{"formula": "silicon-I", "case": "germanium-nitrogen pair (Ge_{Si}–N_{i}), charge 0, Cs symmetry, local vibrational mode: the 2nd highest of 3 found about its light atoms", "xc": "PBEsol at r2SCAN's lattice", "remark": "further local modes may be missing", "ω_harm (64-site cell, 1 k-point) [cm-1]": 747}
{"formula": "OH-terminated α-cristobalite SiO2(101) with 4.9 single Si-OH groups per nm²", "case": "band of the torsion of OH bonded to Hf (one mode per cell) at the reacting site after the step Hf-O-H* + SiH3(NiPr2) → Hf-O-SiH3* + HNiPr2 (earlier: HfCl4 binds at O-H and loses Cl as HCl, then H2O replaces the grafted group's Cl with OH, releasing HCl (three times)), 1.6 nm² per periodic cell", "xc": "r2SCAN+rVV10", "remark": "such values missed their lab check in r2SCAN+rVV10; the product may have lower forms; less sure, as it couples to atoms that were held", "harmonic vibrational wavenumber ν̃ [cm-1]": 423, "harmonic band position after H → D exchange [cm-1]": 316}